Simulation summary

Al (space group Fm-3m, cubic), step edge parallel to [011] between (100) terraces, unreconstructed, one layer high, from the vicinal (7 -1 1) surface with terraces 9.9 Å wide by r2SCAN+rVV10 on rescaled PBEsol geometries (remark: this method missed its lab check; not converged with the slab's thickness or the k-mesh) => energy to form one repeat length of step edge 135 meV, step energy per unit length 47.9 meV/Å
MoSi<sub>2</sub>, step edge parallel to [1-11] between (110) terraces, C11b structure, unreconstructed, one layer high, from the vicinal (3 2 -1) surface with terraces 9.8 Å wide, second lowest-energy edge termination in PBEsol at midway chemical potentials, whose least coordinated atom is Si with 5 neighbours, with 1 more Si atom per period than the crystal and its terraces would have by RPBE on rescaled PBEsol geometries (remark: the same calculation in r2SCAN+rVV10 missed its lab check) => ledge energy per edge period with μ at the mean of its pure-element bounds 718 meV, step energy per unit length at chemical potentials midway between the pure-element limits 157.5 meV/Å, step formation energy per period in the Mo-rich limit (μ_Mo of pure Mo) 1068 meV, step formation energy per period in the Si-rich limit (μ_Si of pure Si) 369 meV